Calculated properties

* Cd-substituted ZnO in the layered hexagonal phase, kept flat, with Cd at 8.33% cation-site occupancy, pinned to the wurtzite polymorph's (0001) surface mesh, biaxial in-plane strain of -1%, cation disorder from a single Zn44Cd4O48 SQS: r2SCAN+rVV10 mean Bader net atomic charge on zinc 1.30 e, mean Bader net atomic charge on cadmium 1.23 e, mean Bader net atomic charge on oxygen -1.30 e